Formula, Space group, Method, Effective static dielectric constant seen by a point charge
TiO2, Pbcn, r2SCAN meta-GGA, 284.5
LiSr2CuAs2, P-6m2, r2SCAN+rVV10, 17.6
MgCdGe2P4, I-4, r2SCAN+rVV10, 11.7
YAg5Te4, #15, r2SCAN+rVV10, 21.4
YInSe2, #166, r2SCAN+rVV10, 29.1
CaLu2ZrSeS5, #1, r2SCAN+rVV10, 19.1
Ta3Sb5O16, #1, r2SCAN meta-GGA, 28.0
Be3ZnGa4As4Te4, #17, r2SCAN+rVV10, 11.2